First-principles data

α-cristobalite SiO2(101) at a hydroxyl coverage of 4.9 nm⁻² (one OH per silanol Si), reaction O-WF5* + MeOH → O-WF4(OMe)* + HF (co-reactant's ligand exchange; following O-H* + WF6 → O-WF5* + HF; the grafted W is bonded to one O of the surface), 1.63 nm² supercell; transition-state theory on HSE06-D3(BJ)//r2SCAN+rVV10 (remark: r2SCAN+rVV10 missed its lab check on barriers); log10 of the rate of crossing the barrier in s⁻¹ (from the gas at 1 Torr, per free site, 100 °C) -3.6; log10 of the rate of crossing the barrier in s⁻¹ (from the gas at 1 Torr, per free site, 200 °C) -2.9; log10 of the rate of crossing the barrier in s⁻¹ (from the gas at 1 Torr, per free site, 300 °C) -2.5; log10 of the rate of crossing the barrier in s⁻¹ (from the gas at 1 Torr, per free site, 400 °C) -2.2; log10 of the rate constant of crossing the barrier in s⁻¹ (from the adsorbed state, 100 °C) -3.2; log10 of the rate constant of crossing the barrier in s⁻¹ (from the adsorbed state, 200 °C) -0.4